{"compound": "wurtzite AlN", "system": "titanium-scandium pair (TiAl–ScAl), charge 0, spin 1/2, about Cs symmetry, nucleus: Al with 4 N at 1.85 to 1.90 Å, 3.19 Å from the atom with the most spin, mean of 2 alike", "method": "HSE06", "quadrupole coupling constant C_Q(²⁷Al) [MHz]": 2.54, "asymmetry parameter of the electric-field-gradient (EFG) tensor": 0.44, "Voronoi spin population of the atom [electrons]": 0.004, "site-projected net spin of p character (PAW sphere) [electrons]": 0.001, "d-projected spin magnetization within the atom's PAW sphere [electrons]": 0.001}
{"compound": "theta-Al₂O₃", "system": "silicon incorporated on the aluminum sublattice (SiAl), charge 0, spin 1/2, on the Al site with 4 O at a mean 1.77 Å, about C1 symmetry, nucleus: Al with 6 O at 1.86 to 2.00 Å, 3.29 Å from the atom with the most spin", "method": "PBEsol on HSE06 geometries", "remark": "this charge is never the stable one", "quadrupole coupling constant C_Q(²⁷Al) [MHz]": 2.61, "Voronoi spin population of the atom [electrons]": 0.012}